According to r²SCAN+rVV10, a (010)-oriented surface of Cu<sub>2</sub>GeSTe<sub>2</sub> in #44 has a γ<sub>surf</sub> of 0.41 J m⁻².